Simulation summary

According to GGA-PBEsol, a neutral Ru vacancy defect in tetragonal RuPt (P4/nmm, no. 129) (36-atom supercell) has an electronic density of states near the Fermi level (within about 0.4 eV) of 1.012 states/eV per atom.
At the LDA level, a slab model of the (001) surface of La2Au4Ag3 (ca. 7 Å thick, in the ordered crystal's own setting) shows a WF of 4.13 eV.
According to optPBE-vdW, monoclinic AlB3PAs3 (Pm, no. 6) has an electronic density of states near the Fermi level (within about 0.4 eV) of 0.042 states/eV per atom.
According to BEEF-vdW, the (11-20) rhombohedral CdHg3Se2Te2 surface (R3m, no. 160) (d_slab = 4.5 Å) has an electron affinity χ of 4.16 eV.